Compound	Space group	Method	Remark	net spin moment [μ_B/atom]
Y₂Cr₄Al₃C₃	C2/m, no. 12	r²SCAN	-	0.00
Na₃LiFe₄O₈	P4₃32, no. 212	r²SCAN+U	-	0.00
EuSc4S5	R-3m	r²SCAN	the magnetic order is undecided	0.00
FePt5Si	P4/mmm	r²SCAN	-	0.00
NaRhI₄	P2/c, no. 13	r²SCAN+rVV10	-	0.00
Lu₃Pt₄Al₇	Immm, no. 71	r²SCAN	-	0.00
LaOsBH	P4/nmm, no. 129	r²SCAN	-	0.00
HgHfF₆	R3̄, no. 148	r²SCAN+rVV10	-	0.00